{"formula": "Sr2HfTe4 (strontium hafnium telluride)", "sg": "No. 55", "xc": "perturbation theory for the dielectric response (r2SCAN)", "high-frequency dielectric constant ε_∞ used in the polaron model": 7.97}
{"formula": "Zn2AlSbSe2", "sg": "No. 156", "xc": "perturbation theory for the dielectric response (r2SCAN)", "high-frequency dielectric constant ε_∞ used in the polaron model": 7.71}